Calculated properties

wurtzite aluminum nitride in #186, beryllium–yttrium defect pair (Be_Al–Y_Al), charge 0, spin 1/2, about C1 symmetry, nucleus: N with 1 Be at 1.79 Å and 3 Al at 1.88 to 1.89 Å, 2.61 Å from the atom with the most spin | DD-PBE0 on HSE06 geometries | isotropic ¹⁴N hfcc: 17.2 MHz | ¹⁴N anisotropic hyperfine constant b (A∥ = a + 2b): 8.21 MHz | e²Qq/h (¹⁴N): 1.14 MHz | Voronoi spin population of the atom: 0.156 electrons